| Crystal | Space group | Theory | Energy of formation [eV/atom] |
|---|---|---|---|
| RuSn11Ba4O16 | P1, No. 1 | r²SCAN | -1.7 |
| In32AsP31 | P-43m, No. 215 | r²SCAN+rVV10 | -0.4 |